DFT results

[r2SCAN] Pb2Pd2K in I4/mmm: formation enthalpy = -0.29 eV atom⁻¹
[a model fitted to full electron-phonon transport (PBEsol, on bands fitted to HSE06's, with spin-orbit coupling)] MgS in F-43m: maximum p-type power factor (direction-averaged, from a model fitted to full matrix elements) = 8.7 μW/(cm K²)
[r2SCAN] weberite-type CrMgNa2F7: crystallographic density D_x = 3.16 g/cm^3, energy above the lowest-energy combination of other phases = -2 meV/atom, E_coh = 4.53 eV atom⁻¹
[r²SCAN+rVV10] Ag3SbTe4 in I-42m: theoretical electronic band gap = 0.00 eV
[Boltzmann equation in the hybrid HSE06] PtSr4O6 in R-3c: relative coherence contribution to the lattice thermal conductivity at 300 K (BTE, HSE06) = 11.10 %, ratio of κ_L along the most conductive direction to that along the least conductive at 300 K (Boltzmann transport, HSE06) = 1.15, smallest principal value of the lattice thermal conductivity tensor at 300 K (HSE06) = 3.13 W m-1 K-1, mean frequency-normalised phonon linewidth at 300 K from HSE06 Boltzmann transport = 2.01 %, orientationally averaged κ_ph at T = 300 K from the BTE with HSE06 force constants = 3.29 W m-1 K-1
[r2SCAN] AlAg3 in Fm-3m: average volume per atom = 16.7 Å3/atom
[r2SCAN] YLa2O3 in P-3m1: formation enthalpy = -3.08 eV atom⁻¹
[PBEsol] ZnAlSbTe in R3m: rigidity modulus = 26 GPa, E = 68 GPa
[r²SCAN+rVV10] Pd3Te8 in R-3: magnetization M = 0.00 μB per atom
[r2SCAN] Fe5Ni2 in I4/mmm: theoretical electronic band gap = 0.00 eV
[r²SCAN+rVV10] RuPr3Cl3 in Pnma (remark: 4f moments left out; the magnetic order is undecided): magnetization M = 0.06 μB per atom
[r²SCAN+rVV10] chalcopyrite LiGaTe2 in I-42d: r2SCAN phonon thermal conductivity in the a direction at 300 K from Boltzmann transport theory = 5.33 W m-1 K-1, lattice thermal conductivity along the b axis at 300 K (BTE, r2SCAN) = 5.33 W m-1 K-1, lattice thermal conductivity along the c axis at 300 K (BTE, r2SCAN) = 7.26 W m-1 K-1, phonon mean-free-path at a normalised accumulated thermal conductivity of 0.5 at 300 K (Peierls–Boltzmann equation, r²SCAN) = 105.8 nm, directionally averaged lattice thermal conductivity κ_l at 300 K for a monoisotopic composition (Peierls–Boltzmann equation, r2SCAN) = 6.16 W m-1 K-1, relative weight of four-phonon processes in the scattering of heat-conducting phonons at 300 K (r2SCAN Boltzmann transport) = 19.5 %
[the bands' velocities (r²SCAN, with PBEsol's spin-orbit correction)] PtGe2 in Fm-3m, spin-orbit: if heavy: plasma energy ħω_p (r2SCAN) = 5.59 eV
[PBEsol] Ni2MgSb(331) surface in Fm-3m, spin polarisation off (remark: perhaps lowered by a distortion): surface energy γ = 0.99 J m⁻²
[PBEsol] SnTi6Sb in Pm-3, wavelength: 633, thickness: 10: lowest plasma energy ħω_p over all polarisations = 3.50 eV, principal plasma energy ratio ħω_p,mid/ħω_p,max = 1, spectral reflectance at 633 nm = 59 %, negative of the ratio of the real to the imaginary part of the permittivity at 633 nm = 0.43, L* value = 75, a* = 8
[r²SCANh, of the electrons alone, at long wavelengths] dolomite-type SrSnB2O6: optical birefringence = 0.108, refractive index n = 1.710